Computed values

Formula; Case; Theory; Remark; Shortest hydrogen bond (O-H···O, from the surface's H to the acceptor) [Å]; Largest change in O-H bond length on adsorption [Å]
H2O on an a-SiO2 surface with an OH density of 4.1 nm⁻²; coverage 0.69 × 10¹⁴ cm⁻², molecular state; r²SCAN+rVV10; "one small patch, and a learned potential made the glass; the surface is metastable, as it has a lower form"; 1.63; 0.012